Simulation summary

gaseous Si(vinyl)F3, name: trifluoro(vinyl)silane by G0W0@ωB97X-D3(BJ)//ωB97X-D3(BJ) (remark: not checked against measurements) -> electron binding energy of occupied level 12, numbered downward from the highest with degenerate levels taken together 20.7 eV, electron binding energy of occupied level 13, numbered downward from the highest with degenerate levels taken together 25.3 eV, electron binding energy of occupied level 14, numbered downward from the highest with degenerate levels taken together 37.7 eV, electron binding energy of occupied level 15, numbered downward from the highest with degenerate levels taken together 38.4 eV